compound & space group & case & functional & remark & result \\
\hline
cubic Si & Fd$\bar{3}$m & Au on Si's site at the Lomer edge dislocation, Burgers vector 1/2⟨110⟩, line along ⟨110⟩, glide plane (001), core structure: 5/7 ring, one defect per 15.4 Å of line & r²SCAN & the crystal between the cell's cores is strongly sheared & distance from Au to its nearest atom (at the core, charge -1) 2.48 Å; Löwdin charge of Au (at the core, charge -1) 0.66 e; distance of its best site from the core's centre (charge -1) 2.9 Å; excess Voronoi volume of its best site in the clean core (charge -1) 20.7 % \\
Cu & Fm-3m & Au on Cu's site at the 1/2⟨110⟩ 60° dislocation, Burgers vector 1/2⟨110⟩, line along ⟨110⟩, glide plane (111), one defect per 7.6 Å of line & GGA-PBEsol & - & distance from Au to its nearest atom (in the bulk) 2.57 Å; Löwdin charge of Au (in the bulk) 0.14 e \\
cubic Rh & Fm$\bar{3}$m & Au on Rh's site at the 1/2⟨110⟩ edge dislocation, Burgers vector b = 1/2⟨110⟩, ξ = ⟨112⟩, glide on (111), linear defect density of 1 per 9.3 Å & GGA-PBEsol & - & distance from Au to its nearest atom (at the core) 2.64 Å; Löwdin charge of Au (at the core) 0.46 e; distance of its best site from the core's centre 4.4 Å; excess Voronoi volume of its best site in the clean core 7.6 % \\
Zr & P63/mmc & Au on Zr's site at the I2 stacking fault on (0001) & r²SCAN & - & distance from Au to its nearest atom (on the site nearest the fault plane) 3.144 Å; distance from Au to its nearest atom (far from the fault) 3.121 Å; relaxation volume (far from the fault) -9.8 Å³ \\
Mo & Im-3m & Au on Mo's site at the 1/2⟨111⟩ screw dislocation, Burgers vector 1/2⟨111⟩, line along ⟨111⟩, one defect per 8.1 Å of line & GGA-PBEsol & - & distance from Au to its nearest atom (at the core) 2.69 Å; Löwdin charge of Au (at the core) 0.58 e; distance of its best site from the core's centre 1.6 Å; excess Voronoi volume of its best site in the clean core 3.3 % \\
cubic Ir & Fm$\bar{3}$m & Au on Ir's site at the 1/2⟨110⟩ edge dislocation, Burgers vector b = 1/2⟨110⟩, ξ = ⟨112⟩, glide on (111), linear defect density of 1 per 9.4 Å & GGA-PBEsol & - & distance from Au to its nearest atom (in the bulk) 2.75 Å; Löwdin charge of Au (in the bulk) 0.54 e \\